orthorhombic ordered Sc₀.₆₂₅Ga₀.₃₇₅N (space group Pmmm), on the lattice of Sc5In3N8
functional: OFR2
computed smallest direct gap: 0.879 eV

Sr2CaSe3 (space group P-3m1)
functional: DFT-PBEsol
elastic constant C13: 32.22 GPa
elastic constant C33: 78.74 GPa
elastic constant C44: 38.98 GPa
Poisson's ratio (Hill average): 0.235
longitudinal speed of sound in a polycrystal: 4.463 km/s
transverse speed of sound in a polycrystal: 2.627 km/s

rhombohedral SrSnF₆ (space group R3̄m)
functional: DFT-PBEsol
remark: without LO-TO splitting
highest zone-center phonon: 581 cm-1

tetragonal AuGeP₂ (space group I4̄2d)
functional: DFT-HSE06
formation energy: 0.0 eV/atom

monoclinic KRbMg₃GeP₄ (space group P2), +2.4% uniaxial strain along [001]
functional: DFT-HSE06
computed smallest direct gap: 2.011 eV
energy relative to the unstrained cell: 1.019 meV/atom
uniaxial stress, positive in tension: 0.502 GPa

tetragonal HfTiZnCu (space group P4mm), on the lattice of HfTiAuCu
functional: DFT-r2SCAN
computed band gap: 0.0 eV

cubic Nb₆IrAl (space group Pm3̄)
functional: HSE12
computed band gap: 0.0 eV

tetragonal Ag₂Co₅ (space group I4/mmm)
functional: DFT-r2SCAN
remark: doubtful: it relaxed to a cell whose proportions differ from the given one's by over 8%
formation energy: 0.1 eV/atom

tetragonal Mg₆LaTi (space group P4/mmm)
functional: DFT-r2SCAN
remark: not the ground state
computed band gap: 0.0 eV

Fe2PtPd (space group P4/mmm), +2.4% biaxial strain in the (001) plane, other dimensions held
functional: DFT-r2SCAN
magnetic moment: 1.8 μB/atom

monoclinic CuAu₃F₈ (space group C2/m)
functional: HSE06+D3(BJ)
computed band gap: 2.4 eV

rhombohedral Sr₅Mg (space group R32)
functional: DFT-r2SCAN
remark: doubtful: the average over energy may be far from the value at the Fermi level itself, and can even change the other way
density of states within about 0.2 eV of the Fermi level: 1.140 states/eV per atom

trigonal SrRuIrSe₆ (space group P312)
functional: DFT-r2SCAN
lowest optical phonon at the zone centre (negative if imaginary): -46.15 cm⁻¹

orthorhombic Hf₂Nb₂CN₃ (space group Pmm2)
functional: DFT-r2SCAN
density: 10.91 g/cm³
mean distance to the nearest neighbour: 2.228 Å
lattice constant a: 3.166 Å
lattice constant b: 4.490 Å
lattice constant c: 6.391 Å
mean distance from the Nb site to its 6 nearest neighbours: 2.256 Å

monoclinic TiAl (titanium monoaluminide) (space group P2₁/m)
functional: DFT-r2SCAN
density: 3.880 g/cm³
mean distance to the nearest neighbour: 2.797 Å
lattice constant a: 2.855 Å
lattice constant b: 4.611 Å
lattice constant c: 4.868 Å
β of the conventional cell: 90.02 °
measured: TiAl (L1_0, P4/mmm): density = 3.89 g/cm³

trigonal SnGe₂ (space group P3̄m1)
functional: HSE12
density of states within about 0.2 eV of the Fermi level: 0.017 states/eV per atom